DFT results

| Formula | Functional | Remark | Result |
|---|---|---|---|
| one Br atom on freestanding O-doped porous graphene (one C₆ ring removed, O substituting for the 6 rim atoms) | HSE06-D3(BJ) on r2SCAN+rVV10 geometries | r2SCAN+rVV10 missed the one such barrier measured; partly strain, at r2SCAN+rVV10's lattice constant | energy of the membrane-crossing transition state relative to the separated atom and sheet 0.44 eV; energy relative to ½ Br2 (at the transition state for passing through) 1.59 eV |
| one Bi atom on free-standing monolayer h-BN with a single B vacancy | RPBE on r2SCAN+rVV10 geometries | the same calculation in r2SCAN+rVV10 missed its lab check; the saddle is unconfirmed | penetration transition-state energy vs. free atom -0.18 eV; energy of the penetration transition state referenced to the adatom on the pristine sheet -0.30 eV |
| one Zn atom on free-standing pristine monolayer 1T-SnS2 | rev-vdW-DF2 on r2SCAN+rVV10 geometries | the same calculation in r2SCAN+rVV10 missed its lab check; may not be converged | penetration transition-state energy vs. free atom 2.33 eV |
| one Cs atom on free-standing monolayer 1H-NbS2 with one S vacancy in the upper face | rev-vdW-DF2 | the same calculation in r2SCAN+rVV10 missed its lab check | penetration transition-state energy vs. free atom 4.17 eV; saddle-point energy for Cs permeation through the sheet, relative to bulk Cs 4.88 eV; energy of the penetration transition state referenced to the adatom on the pristine sheet 7.94 eV |